Simulation summary

- CsKTe (F-43m, no. 216): DFT-r2SCAN volume 53.8 Å^3/atom